Simulation summary

Compound & Space group & Theory & Remark & Result \\
\hline
tetragonal Au4Al3 & I4/mmm & r2SCAN & - & shear modulus 18 GPa; Young's modulus 52 GPa \\
(0001)-oriented rhombohedral ScIn3O6 surface & R3 & r2SCAN & - & surface energy 1.39 J/m² \\
monoclinic Cs2BaSrI6 & P2_1/c & r2SCAN & - & volume 52.9 Å³ per atom \\
CuNiTeSe3O10 & P1 & r²SCAN+U+rVV10 & - & density 5.01 g/cm³; energy above competing phases 37 meV/atom \\
tetragonal PbMg31Zn8O40 & I4/m & G0W0 with the Bethe-Salpeter equation (from r²SCAN) & estimated for the indirect exciton, with the direct one at 3.92 eV & theoretical optical gap by G0W0 and the Bethe-Salpeter equation 3.74 eV \\
tetragonal BaTaN2 & P4/nmm & r²SCAN+rVV10 & - & density 8.49 g/cm³; energy above competing phases 146 meV/atom; cohesive energy 6.28 eV/atom; states at Fermi level 0.55 per eV per atom \\
orthorhombic Cd2Sb2O7 & Imma & r²SCAN+rVV10 & - & energy above competing phases 12 meV/atom \\
triclinic Ca4IrIn & P-1 & r2SCAN & - & theoretical band gap 0.00 eV \\